Within HISS, W on Hf's site near the interface of amorphous HfO2 on monolayer WS2 (2.8 Å into the amorphous HfO2 from interface 1, at a site bonded to 6 O) (remark: one site in one model; one charge is only metastable; not converged with the cell's size; the same calculation in HSE06 missed its lab check) is found to have a thermodynamic charge transition level ε(+1/0) relative to the valence band maximum of monolayer WS2 of 3.17 eV.